First-principles data

LiSn (space group Pm-3m)
functional: r²SCAN+rVV10
density: 5.28 g/cm³
cohesive energy: 2.87 eV/atom
states at Fermi level: 0.295 per eV per atom

Ga2AsSeI (space group Pmn21)
functional: rev-vdW-DF2
density: 4.97 g/cm³
energy above competing phases: -1 meV/atom